DFT results

In on Hf's site next to a vacancy of O in monoclinic HfO2 (P21/c) (charge -2, spin 1/2, on the O site with 3 Hf at a mean 2.08 Å, about C1 symmetry) was studied in HSE06, where its net unpaired spin on all hafnium atoms combined equals 0.61 electrons, its net unpaired spin on all indium atoms combined equals 0.05 electrons and its net unpaired spin on all oxygen atoms combined equals 0.34 electrons.